DFT results

When HF2⁻ attack on a TaO(OH)2-OTaO(OH)2 cluster representing Ta2O5 with Ta–O bond rupture in aqueous medium (microsolvated by 3 extra waters, 1 mol/L etchant, metal binds the entering ligand first) is calculated with PBE0-D3(BJ)/SMD//B3LYP-D4 (remark: this method missed its lab check; includes the metal's uptake of water; the metal may hold too few waters; forms with a further bridge, which can be much lower, were left out), the free energy of intermediate 3 with respect to the isolated reactants at 25 °C (bond not yet cleaved, metal bearing a new group other than water) is -127.2 kJ/mol, the ΔG‡ of TS4 measured from the separated reactants at 25 °C (step with 2 H transfers) is -74.2 kJ/mol, the ΔG_INT4 relative to infinitely separated reactants (bond unbroken, new group other than water bound to the metal), 25 °C is -100.6 kJ/mol, the Gibbs energy change from the separated reactants to the fifth transition state (Ta–O bond rupture) at 25 °C is -67.1 kJ/mol and the Gibbs free energy of the product complex relative to the separated reactants at 25 °C is -98.5 kJ/mol.

When the reaction in water of the OH⁻ anion with the silicon nitride model compound SiF3-NHSiH3 to break the Si–N bond (microsolvated by 6 extra waters, 1 mol/L etchant, associative route) is calculated with PBE0-D3(BJ)/SMD//B3LYP-D4 (remark: this method missed its lab check), the Gibbs free energy of the third intermediate (adduct) relative to the separated reactants at 25 °C is -65.3 kJ/mol, the relative Gibbs energy of TS4 (Si-N bond breaking, 25 °C, separated reactants set to zero) is -54.0 kJ/mol and the Gibbs free energy of the product complex relative to the separated reactants at 25 °C is -91.1 kJ/mol.